DFT results

According to r2SCAN with half a core hole, an O atom (neighbours Ga at 1.80 Å (which has 4 O), Zn at 1.95 Å (4 O), In at 2.13 Å (5 O)) in amorphous InGaZnO4 of low density (4.75 g/cm³) (defect-free, quenched sample 7, 1 eV broadening, energy scale calibrated to ZnO's measured peak) (remark: not checked against measurements; a learned potential made the glass) has a peak cross-section of the O K-edge absorption (1st of 2 peaks) of 1.22 Mb and a peak cross-section of the O K-edge absorption (2nd of 2 peaks) of 0.66 Mb.

According to r2SCAN with a full core hole, an O atom (neighbours Zn at 1.90 Å (which has 4 O), In at 2.10 Å (5 O), In at 2.12 Å (6 O)) in a-InZnO (In:Zn = 1:3) (defect-free, quenched sample 5, 1 eV broadening, energy scale calibrated to ZnO's measured peak) (remark: not checked against measurements; a learned potential made the glass) has a peak cross-section of the O K-edge absorption (1st of 3 peaks) of 0.87 Mb, a peak cross-section of the O K-edge absorption (2nd of 3 peaks) of 0.84 Mb and a peak cross-section of the O K-edge absorption (3rd of 3 peaks) of 0.51 Mb.

According to r2SCAN with half a core hole, an O atom (of a hydroxyl; neighbours In at 2.23 Å (which has 6 O), In at 2.26 Å (5 O), In at 2.40 Å (6 O); H at 0.984 Å; 0.98 Å from the defect) at interstitial H (charge +1; as a hydroxyl; nearest metals Ga at 2.5 Å, In at 2.6 Å, In at 2.6 Å, In at 2.8 Å and Zn at 3.2 Å) in amorphous In-Ga-Zn oxide (In:Ga:Zn = 2:3:1) (1 eV broadening, energy scale calibrated to ZnO's measured peak) (remark: not checked against measurements; a learned potential made the glass; includes a lasting rearrangement of the glass) has a peak cross-section of the O K-edge absorption (1st of 2 peaks) of 0.89 Mb and a peak cross-section of the O K-edge absorption (2nd of 2 peaks) of 1.63 Mb.

According to r2SCAN with half a core hole, an O atom (neighbours Zn at 2.10 Å (which has 4 O), In at 2.10 Å (5 O), In at 2.18 Å (5 O), In at 2.24 Å (6 O)) in amorphous In-Ga-Zn-O (In:Ga:Zn = 3:1:1) (defect-free, quenched sample 5, 1 eV broadening, energy scale calibrated to ZnO's measured peak) (remark: not checked against measurements; a learned potential made the glass) has a peak cross-section of the O K-edge absorption (1st of 4 peaks) of 1.14 Mb, a peak cross-section of the O K-edge absorption (2nd of 4 peaks) of 0.80 Mb, a peak cross-section of the O K-edge absorption (3rd of 4 peaks) of 0.84 Mb and a peak cross-section of the O K-edge absorption (4th of 4 peaks) of 0.56 Mb.

At the LAK with a full core hole on r2SCAN geometries level, an O atom (neighbours Ga at 1.83 Å (which has 4 O), Ga at 1.93 Å (4 O), Ga at 1.97 Å (4 O); 2.11 Å from the defect) at an O vacancy (charge +2; the missing O was bonded to 2 Ga and 1 Zn; nearest metals Ga at 1.8 Å, Zn at 2.5 Å, Ga at 2.6 Å, Ga at 2.7 Å and Ga at 3.4 Å) in amorphous Ga-Zn oxide (Ga:Zn = 1:1) (1 eV broadening, energy scale calibrated to ZnO's measured peak) (remark: not checked against measurements; a learned potential made the glass; includes a lasting rearrangement of the glass) shows a peak cross-section of the O K-edge absorption (1st of 3 peaks) of 1.15 Mb, a peak cross-section of the O K-edge absorption (2nd of 3 peaks) of 0.94 Mb and a peak cross-section of the O K-edge absorption (3rd of 3 peaks) of 0.39 Mb.

According to LAK with a full core hole on r2SCAN geometries, an O atom (neighbours Zn at 1.90 Å (which has 4 O), In at 2.05 Å (5 O), In at 2.21 Å (4 O), In at 2.38 Å (6 O); 2.36 Å from the defect) at an O vacancy (charge 0; the missing O was bonded to 3 In; nearest metals In at 1.8 Å, In at 1.9 Å, In at 2.4 Å, Zn at 3.0 Å and In at 3.8 Å) in a-InZnO (In:Zn = 5:1) (1 eV broadening, energy scale calibrated to ZnO's measured peak) (remark: not checked against measurements; a learned potential made the glass) has a peak cross-section of the O K-edge absorption (1st of 2 peaks) of 1.01 Mb and a peak cross-section of the O K-edge absorption (2nd of 2 peaks) of 0.73 Mb.

According to r2SCAN with a full core hole, an O atom (neighbours Ga at 1.85 Å (which has 4 O), Ga at 1.87 Å (4 O), Zn at 1.89 Å (4 O); 3.71 Å from the defect) at an O vacancy (charge 0; the missing O was bonded to 2 Ga and 1 Zn; nearest metals Zn at 1.5 Å, Ga at 1.8 Å, Ga at 2.1 Å, Zn at 3.1 Å and Zn at 3.3 Å) in amorphous In-Ga-Zn-O (In:Ga:Zn = 1:1:2) (1 eV broadening, energy scale calibrated to ZnO's measured peak) (remark: not checked against measurements; a learned potential made the glass; includes a lasting rearrangement of the glass) has a peak cross-section of the O K-edge absorption (1st of 3 peaks) of 1.23 Mb, a peak cross-section of the O K-edge absorption (2nd of 3 peaks) of 0.46 Mb and a peak cross-section of the O K-edge absorption (3rd of 3 peaks) of 0.45 Mb.

At the r2SCAN with a full core hole level, an O atom (neighbours Zn at 1.96 Å (which has 4 O), Zn at 1.96 Å (4 O), Zn at 2.00 Å (4 O), Zn at 2.08 Å (5 O)) in a-InZnO (In:Zn = 1:5) (defect-free, quenched sample 5, 1 eV broadening, energy scale calibrated to ZnO's measured peak) (remark: not checked against measurements; a learned potential made the glass) shows a peak cross-section of the O K-edge absorption (1st of 2 peaks) of 1.26 Mb and a peak cross-section of the O K-edge absorption (2nd of 2 peaks) of 0.49 Mb.